Computed values

- NaSbF₆ (Fm3̄m, cubic), ε_[110] = +1.6%, uniaxial: DFT (r2SCAN) (remark: doubtful) harmonic mean of the directional hole effective masses 5.447 m_0
- Mn₂SeTe (P6̄m2, hexagonal): TPSS total magnetic moment per atom 0.0 Bohr magnetons per atom
- Co (Fm-3m): PET-OMat-S (machine-learned potential) bulk elastic modulus 169 GPa [measured: bulk modulus 187 GPa (fcc)]
- TaNbP₂ (Imm2, orthorhombic), Imm2-ordered, unlike-pair fraction 33%: DFT (LDA) ΔHf -1.1 eV atom⁻¹